formula & symmetry & system & functional & relative weight of the Wigner coherence term in κ_lat at 300 K (BTE with an ML interatomic potential) [%] & four-phonon scattering rate normalized to the total rate for heat-carrying phonons at 300 K (BTE with MLP force constants) [%] & mean free path above which phonons carry half of the heat at 300 K (Boltzmann transport, machine-learned potential) [nm] & κ_L along a at 300 K (MLIP, BTE) [W m⁻¹ K⁻¹] & BTE-calculated LTC along the b axis at 300 K using a machine-learning force field (MLFF) [W m⁻¹ K⁻¹] & lattice contribution to the c-axis thermal conductivity at 300 K from Boltzmann transport theory with a machine learning potential (MLP) [W m⁻¹ K⁻¹] \\
\hline
GaZnLaP2O & P-3m1 & temperature: 300 & Boltzmann equation in PET-MAD, on a structure that the potential relaxed and DFT didn't & 1.97 & 12.3 & 29.4 & 10.73 & 10.73 & 1.23 \\
NaAuO2 & C2/m & temperature: 300 & Boltzmann equation in PET-MAD, on a structure that the potential relaxed and DFT didn't & 1.14 & 11.6 & 35.8 & 3.28 & 39.65 & 5.30 \\
Ni2NaO4 & P2_1/m & temperature: 300 & Boltzmann equation in PET-OMat, on a structure that the potential relaxed and DFT didn't & 4.20 & 7.7 & 12.8 & 10.75 & 15.81 & 3.14 \\
BiCaTe4 & P-3m1 & temperature: 300 & Boltzmann equation in PET-MAD, on a structure that the potential relaxed and DFT didn't & 10.18 & 11.5 & 15.4 & 1.84 & 1.84 & 0.35 \\
AlMnLiF6 & P4_2nm & temperature: 300 & Boltzmann equation in PET-OMat, on a structure that the potential relaxed and DFT didn't & 26.00 & 12.5 & 9.3 & 2.46 & 2.46 & 2.05 \\
AuAgAs2Te2 & P2_1/c & temperature: 300 & Boltzmann equation in PET-MAD, on a structure that the potential relaxed and DFT didn't & 13.09 & 17.4 & 18.2 & 1.02 & 0.57 & 1.13 \\
Bi3SnAl2K & R3m & temperature: 300 & Boltzmann equation in PET-MAD, on a structure that the potential relaxed and DFT didn't & 1.88 & 14.5 & 31.7 & 3.61 & 3.61 & 1.14 \\
SrCsSbO3 & P3 & temperature: 300 & Boltzmann equation in PET-MAD, on a structure that the potential relaxed and DFT didn't & 12.79 & 9.7 & 24.1 & 1.74 & 1.74 & 0.68 \\
GeSi & P-3m1 & temperature: 300 & Boltzmann equation in PET-MAD, on a structure that the potential relaxed and DFT didn't & 0.72 & 6.0 & 119.3 & 46.40 & 46.40 & 21.14 \\
Lu2Ba6Te3O18 & R-3m & temperature: 300 & Boltzmann equation in PET-MAD, on a structure that the potential relaxed and DFT didn't & 11.20 & 6.5 & 19.7 & 2.68 & 2.68 & 2.21 \\
Mn5Nd3O14 & Cm & temperature: 300 & Boltzmann equation in PET-OMat, on a structure that the potential relaxed and DFT didn't & 34.99 & 10.4 & 6.7 & 2.41 & 1.57 & 2.12 \\
AlCsSi16 & Fd-3m & temperature: 300 & Boltzmann equation in PET-MAD, on a structure that the potential relaxed and DFT didn't & 3.15 & 7.4 & 56.0 & 9.86 & 9.86 & 9.86 \\